gaseous Ta(NH2)4Br | ωB97X-D3(BJ) | net dipole moment 4.88 D
a-In–Ga–Zn–O with cation ratio In:Ga:Zn = 5:1:3, O atom (bonded to 3 In and 1 Zn; 2.75 Å from the defect) (the lower in coupling of 2 such) at an O vacancy with one H 2.5 Å away (charge -1; as H on metal; the missing O was bonded to 2 In, 1 Ga and 1 Zn; the metals nearest to the vacant site are In at 1.8 Å, In at 1.9 Å, In at 2.7 Å, In at 3.3 Å and Ga at 3.6 Å) | LAK on r2SCAN geometries (remark: such values missed their lab check; a learned potential made the glass; it may ionize in a larger cell; metals trap two of the electrons, and in HSE06 such forms are almost never as stable as charge +1) | ¹⁷O NMR quadrupolar coupling parameter C_Q 0.76 MHz
(0001)-oriented wurtzite Al0.67Sc0.33N between short-circuited titanium-terminated TiN(111) electrodes, 8 cation planes thick, ordered alloy with zigzag chains of the rarer cation, rock-salt TiN strained to fit the film, abrupt single-domain model, with Ta in place of the metal of the electrode's first plane at its top interface, polarized toward the top interface, planes counted from the interface that the polarization points away from | r2SCAN+rVV10 (remark: not checked against measurements; the electrode is strained by up to 5.6%) | layer-projected DOS at the Fermi energy, cation layer 7 0.0072 per eV per cation | layer-projected DOS at the Fermi energy, cation layer 8 0.023 per eV per cation
the reaction (CH3)3CNH2* → (CH3)3CNH* + H* on Mo(110) precovered with 2.7 CH2CHCH2 per nm², 1.12 nm² cell | harmonic transition-state theory on optB88-vdW//rev-vdW-DF2 (remark: the same calculation in rev-vdW-DF2 missed its lab check on clean surfaces' barriers; the barrier may be too high, as the path starts above the reactants' lowest state; may be too fast, as any rise to the separated fragments isn't counted) | log10 of the forward rate coefficient in s⁻¹ at 200 °C 5.2 | log10 of the forward rate coefficient in s⁻¹ at 300 °C 6.6 | log10 of the forward rate coefficient in s⁻¹ at 400 °C 7.5